Computed values

| formula | system | theory | remark | maximum restoring force on MgF4 [eV/Å] | vertical displacement of MgF4 at maximum force [Å] | outgoing polar angle θ_out of MgF4 at the point of escape [deg] | lateral kinetic energy of MgF4 as it clears the surface [eV] | rotation-vibration kinetic energy of the MgF4 fragment as it breaks free of the surface [eV] | total kinetic energy of the slab atoms at the moment the MgF4 comes clear [eV] |
|---|---|---|---|---|---|---|---|---|---|
| MgO(100) slab, bare before O was replaced by 2 F at 11.4 per nm² | recoil ejection of MgF4 from the surface, MgF4 with its shared ligands kicked outward normal to the surface, its Mg bonded to 1 surface F atoms and its F atoms making 7 bonds to surface Mg, Mg 0.45 Å under the uppermost atom, 1.41 nm², 0 K, one run at 23.88 eV recoil | r²SCAN molecular dynamics | the fragment may still share charge with the slab where its flight was stopped | 6.98 | 0.780 | 2 | 0.01 | 1.73 | 1.31 |